DFT results

Li2AuP (P-3m1, #164), at a (0001) biaxial strain of +1.2%, indices referred to the ordered structure's axes
functional: PBEsol
a-axis length: 4.282 Å
cell length c: 7.697 Å

(11-20)-oriented trigonal LN surface, slab thickness = 7.6 Å
functional: HSE06@PBE
theoretical smallest valence-to-conduction band gap at the same k-point: 4.634 eV
experimental value: bulk LiNbO3 (R3c): smallest direct gap = 4.3 eV (single crystal, 298 K, direct transition)

PdNiGe2, slab model of the (100) surface, with a thickness of about 9 Å, orientation given in the ordered crystal's own axes
functional: PBEsol
density of electronic states g(E) within roughly 0.2 eV on either side of the Fermi level: 0.490 states/eV per atom

ZnWO4 (zinc tungstate) (P2/c, #13), (010) face, slab thickness = 17.5 Å
functional: PBE
E_vac − E_CBM: 4.24 eV

Hf3SnSe8 (P-3m1, #164)
functional: r2SCAN+rVV10
E_f: -1.23 eV atom⁻¹

Pd3Pt3Si2Ge (Pm)
functional: PET-OMat-S (machine-learned potential)
E_f: -0.63 eV atom⁻¹

TiMoS3Te (P3m1, #156), neutral antisite tellurium on the molybdenum sublattice, 24-atom cell, chemical potentials of the pure elements
functional: vdW-DF2
remark: doubtful: it includes the strain energy of another functional's geometry
formation energy E_f: 5.81 eV

SiSe2 (C2/c), P substituting for Se, 1 in 24
functional: PBE+D3(BJ)
net magnetic moment of the simulation cell (spin only): 1 Bohr magnetons
max. atomic spin moment ms: 0.277 Bohr magnetons